DFT results

r2SCAN+rVV10 predicts that an O atom (in C4H12NO3Si; bonded to 2 O; accepting an H bond from O) of the adsorbed product of the step O-SiH2(NEt2)* + O3 → O-SiH2(NEtCHMe-OOOH)* (earlier: SiH2(NEt2)2 binds at O-H and loses NEt2 as HNEt2) on α-cristobalite SiO₂(101) surface with 4.9 single silanol groups per nm² (adsorbate coverage of 0.61 per nm²) (remark: the product may have lower forms) has a shortest O–O bond length of 1.43 Å, a largest bonded O–O distance of 1.45 Å, a d(H···A) of the H-bond accepted from O of 1.87 Å and a vertical position with respect to the top non-H surface atom prior to adsorption of 2.0 Å.